Calculated properties

## solid Tl(acac), molecular crystal, space group Iba2, 4 formula units per primitive cell
r2SCAN-D4//rev-vdW-DF2 results
remark: the same calculation in rev-vdW-DF2 missed its lab check on differences between like compounds; melting and decomposition are ignored; this method overstates metal-organics' vapor pressures, on average over tenfold; the molecule's bonding changes as it leaves the crystal
log10 of the 25 °C saturation vapor pressure in Pa: -3.0
log10 of the 75 °C saturation vapor pressure in Pa: -0.4
log10 of the 125 °C saturation vapor pressure in Pa: 1.6
log10 of the 175 °C saturation vapor pressure in Pa: 3.1
temperature for a sublimation pressure of 1 Torr: 416 K

## Sc(C5H7O2)3(cr), molecular crystal, space group Pbca, 8 formula units per primitive cell, hypothetical packing copied from the V analogue
PBE0-D4//rev-vdW-DF2 results
remark: the same calculation in rev-vdW-DF2 missed its lab check on differences between like compounds; melting and decomposition are ignored; this method overstates metal-organics' vapor pressures, on average over tenfold
log10 of the 25 °C saturation vapor pressure in Pa: -2.3
log10 of the 75 °C saturation vapor pressure in Pa: 0.9
log10 of the 125 °C saturation vapor pressure in Pa: 3.2
log10 of the 175 °C saturation vapor pressure in Pa: 5.0